With rMS-RPBEl, we obtain for Hf substituting for Ca in Ba2CaMg3 [P4/mmm] (1 in 4) a substitutional energy of 1.48 eV. With DFT (PBEsol), we obtain for Zr substituting for Sc in ScMnRh2 [P4/mmm] (1 in 8) a substitutional energy of 0.14 eV. With PET-MAD-S 1.6 (machine-learned potential), we obtain for a Cl atom occupying a S lattice site (site 2 of 5) in Pb8S5Se3 [Pm, monoclinic] (site fraction 1/10) a substitutional energy of -0.29 eV. With DFT (PBEsol), we obtain for Hf substituting for Sr in SrAgCu2Sb2 [P-3m1] (1 in 4) a substitutional energy of 1.70 eV. Calculations on Ir substituting for Mg in Mg2SiO4 [Fd-3m] (1 in 8) with DFT (r2SCAN) yield a substitutional energy of 7.62 eV. Calculations on a Sc atom occupying an Ir lattice site in IrGe4 [P3121, trigonal] (site fraction 1/6) with SevenNet-0 (machine-learned potential) yield a substitutional energy of 0.14 eV. With SevenNet-0 (machine-learned potential), we obtain for a Ga atom occupying a Si lattice site in ZrCoSi [Pnma, orthorhombic] (site fraction 1/8) a substitutional energy of 1.02 eV. With hybrid DFT (HSE06), we obtain for a Sc atom occupying a Hf lattice site (site 1 of 2) in Hf4Zr2C5 [R-3m, rhombohedral] (site fraction 1/12) a substitutional energy of -0.39 eV. With hybrid DFT (HSE06), we obtain for Cd substituting for Ga (site 3 of 3) in Ga7P3As4 [R3] (1 in 14) (remark: doubtful: it includes the strain energy of another functional's geometry) a substitutional energy of 1.82 eV. With MACE-MPA-0 (machine-learned potential), we obtain for an Al atom occupying a B lattice site (3-fold site) in Nb3B4 [C2/m, monoclinic] (site fraction 1/20) a substitutional energy of 3.20 eV. With r2SCAN+D4, we obtain for a Br atom occupying a Se lattice site (site 2 of 4) in InGaSe2 [P-6m2, hexagonal] (site fraction 1/24) (remark: doubtful) a substitutional energy of 1.09 eV. Calculations on a Sn atom occupying a Bi lattice site in A15 Nb3Bi (site fraction 1/8) with DFT (r2SCAN) yield a substitutional energy of -0.83 eV. Calculations on Te substituting for As in Cs2In2As2O [C2/m] (1 in 8) with PET-MAD-S 1.6 (machine-learned potential) yield a substitutional energy of -0.31 eV. Calculations on a W atom occupying a Mg lattice site in zinc blende magnesium selenide [F-43m, cubic] (site fraction 1/27) with PET-OMat-S (machine-learned potential) yield a substitutional energy of 5.76 eV. With PET-OMat-S (machine-learned potential), we obtain for a C atom occupying a N lattice site in Co3CdN [Pm-3m, cubic] (site fraction 1/7) a substitutional energy of 0.49 eV. With r2SCAN+D3(BJ), we obtain for As substituting for S (next to 1 Hf and 2 Sn) in HfSn3S2Se6 [Pm] (1 in 4) a substitutional energy of 2.14 eV. With DFT (PBEsol), we obtain for a Sn atom occupying a Ga lattice site (site 2 of 2) in In2Ga3AlAs6 [P-4m2, tetragonal] (site fraction 1/6) a substitutional energy of 1.10 eV. Calculations on Pb substituting for Hf in HfSe [I41md] (1 in 18) with DFT (r2SCAN) yield a substitutional energy of 3.72 eV. With DFT-LDA, we obtain for an Al atom occupying a Ru lattice site in L12 NbRu3 (site fraction 1/24) (remark: doubtful: it includes the strain energy of another functional's geometry) a substitutional energy of -1.03 eV. With hybrid DFT (HSE06), we obtain for a Bi atom occupying a Hf lattice site in HfZr4N4 [I4/m, tetragonal] (site fraction 1/4) (remark: doubtful: it includes the strain energy of another functional's geometry) a substitutional energy of 4.99 eV. Calculations on Te substituting for Sb (site 2 of 3) in Ga3AlAsSb3 [P1] (1 in 12) with DFT-LDA (remark: doubtful: it includes the strain energy of another functional's geometry) yield a substitutional energy of 0.20 eV. Calculations on S substituting for Te (site 1 of 2) in mitrofanovite Pt3Te4 [R-3m] (1 in 16) with r2SCAN+D3(BJ)-ATM yield a substitutional energy of 0.23 eV. Calculations on N substituting for O in infinite-layer SrCuO2 [P4/mmm] (1 in 16) with r2SCAN+rVV10 yield a substitutional energy of 4.70 eV. With optB86b-vdW, we obtain for a P atom occupying a N lattice site in NaBa4B3N6 [Im-3m, cubic] (site fraction 1/12) (remark: doubtful: it includes the strain energy of another functional's geometry) a substitutional energy of 1.76 eV.